Simulation summary

| Crystal | Case | Functional | Remark | Result |
|---|---|---|---|---|
| amorphous HfO2 with 6.7 OH per nm² | reaction [C6H6N]* + Hf(NO3)4 → NO3* + [C6H6N]Hf(NO3)3 at a full inhibitor layer of aniline (bound by aniline + OH* → C6H6N* + H2O; 4.2 per nm²), less one molecule per cell,, 1.19 nm² cell | HSE06-D3(BJ)//r2SCAN+rVV10 | not checked against measurements; in the adsorbed product the ligand only bridges to the surface; one patch of a glass that a learned potential made | energy of the adsorbed products relative to the separated reactants -0.45 eV |
| clean (110) surface of tungsten | reaction [C4H9S]* + SiH3(NSi2H6) → NSi2H6* + [C4H9S]SiH3 at a full inhibitor layer of butanethiol (bound by BuSH → C4H9S* + ½ H2; 6.1 per nm²), less one molecule per cell,, slab cell with a surface area of 1.48 nm² | rev-vdW-DF2//r2SCAN+rVV10 | not checked against measurements; other bonds change too; the reference layer relaxed to a lower form | energy of the adsorbed products relative to the separated reactants -0.62 eV; reaction energy to the fully separated products, referenced to the separated reactants -1.25 eV |
| α-cristobalite SiO2(101) with 4.9 NH2 per nm² | reaction N-H* + MoOCl4 → N-MoOCl3* + HCl, 1.63 nm² cell | optB88-vdW//r2SCAN+rVV10 | not checked against measurements; the slab has a lower form; the surface is metastable, as it has a lower form | reaction energy to the fully separated products, referenced to the separated reactants -0.42 eV |
| bare TiN(100) surface | reaction EtI → I* + C2H5* (EtI = iodoethane), slab cell with a surface area of 1.16 nm² | r2SCAN+rVV10 | not checked against measurements | energy of the adsorbed products relative to the separated reactants -2.24 eV |